First-principles data

We ran PBEsol ΔSCF on r²SCAN geometries on a platinum-vacancy complex in diamond cubic Si (charge -2, atom: Si with 3 Si at 2.37 to 2.46 Å and 1 Pt at 2.56 Å, 2.0 Å from the defect) (remark: such values missed their lab check; one k-point can split like atoms by about 0.3 eV; the frozen core may make Si's shifts 10 to 20% too large) and found that its core-level Si 2p binding-energy shift (relative to the perfect crystal) is -0.47 eV.